[PBEsol] cubic NaVBr6 in F-43m (remark: doubtful: the gap is so narrow that the bands may be crossed or inverted): calculated electronic band gap = 0.07 eV
[PBEsol] moganite (silica) in C2/c, +1.6% biaxial strain parallel to (010), zero out-of-plane strain: calculated electronic band gap = 5.58 eV [observed: unstrained SiO2 (phase not stated): band gap 9.0 eV (indirect)]
[LDA] tetragonal Mo2RhAl in P4/mmm: average Fermi velocity = 2.757 10⁵ m/s
[PBEsol] BaSrGa2F10 in Imm2 (remark: doubtful): direction-averaged hole mass mh (harmonic mean) = 2.573 m₀